4H-carborundum, F_C defect, polytype: 4H, site: C (hexagonal), charge: +3 e / r2SCAN meta-GGA (remark: rough, as a distortion around the defect is nearly unstable) / spring constant for stretching between fluorine and the closest silicon atom: -0.4 eV/Å² / radial force constant k_r between F and each of the 2nd to 3rd closest neighbouring Si atoms: -2.7 eV/Å² / bond-stretching force constant k between F and its 4th closest Si atom: -2.1 eV/Å²
diamond cubic elemental silicon, F_Si defect, q = +1, F displaced from the lattice site after relaxation / HSE06 hybrid DFT (remark: from a small supercell, whose images affect the defect strongly; rough, as an atom is too loosely held to be harmonic; rough, as it relaxed to another structure than r2SCAN's; that move may be an artifact of one k-point; rough, as its distortion may be an artifact of one k-point) / F–Si stretching force constant for the nearest Si among the neighbors of F and of its initial site: 19.4 eV/Å² / F–Si stretching force constant for the 2nd nearest Si atom among the neighbors of F and of its initial site: -0.8 eV/Å² / radial force constant for the 3rd to 4th shortest F–Si contacts (counting Si atoms neighbouring F or its unrelaxed site): 0.3 eV/Å²